crystal & symmetry & system & functional & result \\
\hline
rhombohedral Cu₄RuCo & R3̄m & in the CoNiCu₄ lattice & PBEsol & near-Fermi-level density of states (DOS, window half-width ≈ 0.2 eV) 1.263 states/eV per atom; spin polarization around the Fermi energy -74.95 %; maximum atom-resolved spin moment 1.383 Bohr magnetons \\
monoclinic MoW₂Nb & Pm & under uniaxial strain of +1.5% in the [100] direction, other dimensions fixed & r2SCAN & near-Fermi-level density of states (DOS, window half-width ≈ 0.2 eV) 0.387 states/eV per atom; Fermi velocity averaged over the Fermi surface 7.692 10⁵ m/s; ΔE vs. the undeformed cell 3.987 meV per atom; tension-positive uniaxial stress 5.521 GPa \\